A surface Ir atom (bonded to H and 9 Ir, and to C of the adsorbate; 1.1 Å below the adsorbate-free surface's top heavy atom) beside reacted Ta(NMe2)5 (split into C10H28N5Ta (on Ir and O) and 2 × H (on Ir)) on O-covered Ir(111) (0.25 ML, fcc sites, 2×2) (adsorbed at a surface density of 0.98 × 10¹⁴ per cm²) was studied in r2SCAN+rVV10 (remark: other products may be lower), where its interatomic distance between bonded Ir and H atoms equals 1.77 Å, its smallest bond length d(Ir–Ir) equals 2.66 Å, its longest Ir–Ir bond length equals 2.93 Å and its interatomic distance of the Ir-C bond (substrate to adsorbate) equals 2.06 Å.